Computed values

At the r²SCAN+rVV10 level, TlAg3Se2 [C2/m, #12] shows a largest principal effective mass of holes of 2.64 m₀, an energy separation to the next band at the valence band maximum of 0.04 eV, a minimum CB to CB+1 separation ΔE_min around the CBM of 0.29 eV, a minimum splitting between the top two valence bands near the VBM of 0.00 eV, an averaged effective mass of the heavier carrier type (electron or hole) of 0.77 m₀ and an electron–hole directional contrast of 8.5. According to r2SCAN, BiSbTe2S [R3m, #160] has a largest principal effective mass of holes of 0.15 m₀, an energy separation to the next band at the valence band maximum of 1.03 eV, a minimum CB to CB+1 separation ΔE_min around the CBM of 0.46 eV, a minimum splitting between the top two valence bands near the VBM of 0.94 eV and a Nv*K* (electrons, r2SCAN) of 0.90. At the r²SCAN+rVV10 level, LiMnSb [F-43m] shows a largest principal effective mass of holes of 1.27 m₀, an energy separation to the next band at the valence band maximum of 0.11 eV, a minimum CB to CB+1 separation ΔE_min around the CBM of 0.40 eV and a minimum splitting between the top two valence bands near the VBM of 0.03 eV. At the r²SCAN+rVV10 level, cubic Rb2AgSbCl6 shows a largest principal effective mass of holes of 0.40 m₀, an energy separation to the next band at the valence band maximum of 1.31 eV, a minimum CB to CB+1 separation ΔE_min around the CBM of 1.90 eV, a minimum splitting between the top two valence bands near the VBM of 1.21 eV, a heaviest directional mass among electrons and holes of 0.40 m₀ and a DOS effective mass (electron or hole, whichever is larger) of 1.07 m₀. According to r2SCAN, Sr3PbS4 [I4/mmm, #139] (remark: or more) has a largest principal effective mass of holes of 50 m₀. According to r2SCAN, orthorhombic SmCrO3 has a largest principal effective mass of holes of 4.78 m₀, an energy separation to the next band at the valence band maximum of 0.00 eV, a minimum CB to CB+1 separation ΔE_min around the CBM of 0.00 eV, a minimum splitting between the top two valence bands near the VBM of 0.00 eV, an energy separation between the CBM and the opposite-spin conduction band edge of 0.00 eV and an energy separation between the VBM and the opposite-spin valence band edge of 0.00 eV. According to r²SCAN+D4, Mo2CCl2 [P-3m1, #164] (remark: or more) has a largest principal effective mass of holes of 50 m₀. According to r²SCAN+rVV10, CuI-V has a largest principal effective mass of holes of 1.20 m₀, an energy separation to the next band at the valence band maximum of 0.00 eV, a minimum CB to CB+1 separation ΔE_min around the CBM of 1.31 eV, a minimum splitting between the top two valence bands near the VBM of 0.00 eV and an average in-plane electron effective mass of 0.23 m₀. In experiments on CuI (F-43m), the hole mass is 1.4 m_e (from emission band temperature shift, exciton-electron collision emission).